First-principles data

When tetragonal ordered BeTe0.5Se0.5 (space group I-42d) is calculated with r2SCAN meta-GGA, the lattice contribution to the thermal conductivity along a at room temperature (Boltzmann transport, r2SCAN functional) is 42.04 W/(m K), the κ_L along b at room temperature (r2SCAN, phonon BTE) is 42.04 W/(m K), the κ_L along c at room temperature (r2SCAN-BTE) is 42.63 W/(m K), the phonon MFP at 50% of cumulative κ_L at room temperature from the Boltzmann transport equation with r2SCAN is 172.4 nm, the lattice contribution to the thermal conductivity at room temperature (directional average, single isotope per element, r2SCAN + BTE) is 65.30 W/(m K) and the relative weight of four-phonon processes in the scattering of heat-conducting phonons at room temperature (r2SCAN Boltzmann transport) is 6.0 %.

When orthorhombic InY3O6 (space group Cmc2_1) is calculated with r2SCAN meta-GGA, the lattice contribution to the thermal conductivity along a at room temperature (Boltzmann transport, r2SCAN functional) is 3.21 W/(m K), the κ_L along b at room temperature (r2SCAN, phonon BTE) is 3.12 W/(m K), the κ_L along c at room temperature (r2SCAN-BTE) is 4.55 W/(m K), the phonon MFP at 50% of cumulative κ_L at room temperature from the Boltzmann transport equation with r2SCAN is 20.0 nm, the lattice contribution to the thermal conductivity at room temperature (directional average, single isotope per element, r2SCAN + BTE) is 3.63 W/(m K) and the relative weight of four-phonon processes in the scattering of heat-conducting phonons at room temperature (r2SCAN Boltzmann transport) is 8.8 %.